First-principles data

Crystal  Case  Theory  Remark  ΔE_bulk of the parent crystal at the same strain vs. the strain-free m-phase (P21/c) [meV per cation]
t-HfO2 (100) slab in vacuum (P42/nmc, 8 cation layers)  orientation referred to a 3.6 Å × 3.6 Å × 5.2 Å cell, in-plane strain εxx = εyy = +3%, uncovered faces  r²SCAN on r²SCAN+rVV10 geometries  not checked against measurements  186.1
slab model of the orthorhombic Pbcn ZrO2 (100) surface (free-standing, 6 cation layers)  orientation referred to a 5.0 Å × 5.6 Å × 5.2 Å cell, in-plane strain εxx = εyy = +1.5%, uncovered faces  HSE06 on r²SCAN+rVV10 geometries  not checked against measurements  104.8